With harmonic transition-state theory on RPBE//rev-vdW-DF2, we obtain for the reaction Mo((CH3)3CN)2(N(CH3)2)2* → Mo((CH3)3CN)(N(CH3)2)2* + (CH3)3CN* on Si-terminated tetragonal MoSi2(112) precovered with 3.6 I per nm² (1.65 nm² cell) (remark: the surface itself rearranges; may be too fast, as any rise to the separated fragments isn't counted) a log10 of the reaction probability per collision from the gas (300 °C, if the layer doesn't block it) of -49.7.

With rev-vdW-DF2 on r2SCAN+rVV10 geometries, we obtain for the reaction Si-N + HCl → Si-Cl + H-N of one molecule with one Si-N bond in amorphous silicon nitride with excess silicon and 13 at.% incorporated H (SiN:H, simulated as Si52N56H16) (Si bonded to 3 N and 1 Si is attacked and N bonded to 3 Si leaves, its back bonds at 106° and 117° to the one 1.76 Å bond chosen for a low TS) (remark: the same calculation in r2SCAN+rVV10 missed its lab check on reaction energies; the glass is a bond-switching model; the attacked bond doesn't fully break) a reaction energy (from the free gas and the empty glass, negative if favourable) of -0.29 eV.

Calculations on the band of the rock of GeH3 bonded to Ge (4 modes per cell) at the reacting site after the step Ge2H6(g) → GeH3* + GeH3* (at the two atoms of one dimer (bare Ge and bare Ge)) on Ge(001)-(2×1) surface terminated with hydrogen except at the reaction site (2.6 nm² surface cell) with r2SCAN+rVV10 (remark: not checked against measurements; the product may have lower forms) yield an infrared intensity (per cell, field normal to the surface) of 0.4 km/mol.

With r²SCAN, we obtain for the Sn-Pt pair (Sn_{Si}–Pt_{Si}) in c-elemental silicon (ground-state configuration in each charge state) (remark: the spin is unsure; one charge would lose its carrier to a band) a transition level above valence band (0/-1) of 0.78 eV, a pressure coefficient of the transition level's height above the valence band (0/-1) of 3 meV/GPa and a pressure coefficient of the transition level's depth below the conduction band (0/-1) of -21 meV/GPa.

With r2SCAN-D4/SMD//B3LYP-D4, we obtain for rupture of the Si–O linkage of Si(CH2CH2CF3)(CH3)2–OSiH3 by aqueous HF, as a cluster model of a silylated oxide or low-k film (associative attack at 1 molar etchant, with 3 more water molecules included explicitly) (remark: this method missed its lab check) a Gibbs energy barrier at 25 °C (largest rise from the reactants or any minimum reached first) of 102.3 kJ/mol and a log10 of the Eyring rate per bond in s⁻¹ (25 °C, 1 mol/L of etchant) of -5.1.

Calculations on the S-S pair (S_{C}–S_{C}) in 4H-carborundum (4H polytype, charge +1, spin 1/2, on the hexagonal site of C and the quasi-cubic site of C, about Cs symmetry, nucleus: Si with 4 C at 1.88 to 1.89 Å, 2.71 Å from the atom with the most spin) with DD-PBE0 on HSE06 geometries yield a net spin on the atom (in its Voronoi cell) of 0.053 electrons.

Calculations on an As interstitial defect (As_{i}) in cubic ordered Mg0.75Cd0.25Te (space group P-43m, No. 215) (atomically ordered alloy) with HSE yield a distance from the As atom to its nearest neighbour, Cd (charge +1) of 2.57 Å and a distance from the As atom to its nearest neighbour, Cd (charge -1) of 2.56 Å.

Calculations on O-site C (C_{O}) in rocksalt magnesium monoxide (total magnetic moment 2 μB for q = +2 and 3 μB for q = +1) with HISS (remark: one charge is never the lowest (negative U); a lower electronic state was found; from an extrapolated curve; such values missed their lab check) yield a relaxation energy (charge +2, from the geometry of charge +1) of 3.19 eV.

Calculations on an O atom (neighbours Ga at 1.91 Å (which has 4 O), Ga at 1.98 Å (4 O), Zn at 2.03 Å (4 O), In at 2.29 Å (5 O); 3.05 Å from the defect) at an O vacancy (charge +2; the missing O was bonded to 2 In and 2 Zn; nearest metals Zn at 2.2 Å, Zn at 2.2 Å, Ga at 2.7 Å, In at 2.8 Å and In at 2.9 Å) in amorphous indium gallium zinc oxide with an atomic ratio of In:Ga:Zn = 1:1:4 with r²SCAN (remark: such values missed their lab check; a learned potential made the glass; the sign means little, as η is near 1) yield a quadrupole coupling C_Q of ¹⁷O of -2.25 MHz and a field-gradient asymmetry η of 0.98.

With HISS, we obtain for an O vacancy with added H near the interface of amorphous HfO2 on amorphous SiO2 (2.0 Å into the amorphous HfO2 from interface 1) (remark: one site in one model; the passivant doesn't stay bonded at the defect; a nearby site is lower; a lower state of another sort isn't counted; includes a wider rearrangement of the stack; the same calculation in HSE06 missed its lab check) a transition level above valence band of amorphous HfO2 (+3/+1) of 3.10 eV.

With ωB97M-V//r2SCAN+rVV10, we obtain for the reaction O-H* + V(NMe2)4 → O-V(NMe2)3* + HNMe2 (first ligand exchange) on hydroxylated (101) surface of α-cristobalite SiO2, 4.9 OH nm⁻², all single silanols (1.63 nm² supercell) (remark: not checked against measurements) an adsorption energy before reaction (negative if bound) of -0.93 eV, a reaction energy (from the separated reactants to the separated products) of -1.07 eV, a reaction energy (from the separated reactants to the separated products, at the best site found) of -1.32 eV, a reaction energy (from the separated reactants to the adsorbed products, before desorption) of -1.35 eV and a desorption energy of the gaseous product of 0.28 eV.

Calculations on an O atom (neighbours Zn at 2.06 Å (which has 4 O), In at 2.17 Å (5 O), In at 2.18 Å (6 O), In at 2.18 Å (5 O); 3.25 Å from the defect) at an O vacancy (charge 0; the missing O was bonded to 3 In and 1 Zn; nearest metals In at 1.6 Å, Zn at 1.8 Å, In at 2.0 Å, In at 2.9 Å and In at 3.7 Å) in amorphous In-Zn oxide (In:Zn = 2:1) (1 eV broadening, energy scale calibrated to ZnO's measured peak) with r2SCAN with a full core hole (remark: such values missed their lab check; a learned potential made the glass; includes a lasting rearrangement of the glass) yield an onset of the O K-edge absorption (where the cross-section reaches 0.25 Mb) of 531.47 eV, a centroid of the O K-edge absorption (over 528 to 548 eV) of 538.13 eV, a peak energy of the O K-edge absorption (1st of 2 peaks) of 534.5 eV and a peak energy of the O K-edge absorption (2nd of 2 peaks) of 538.3 eV.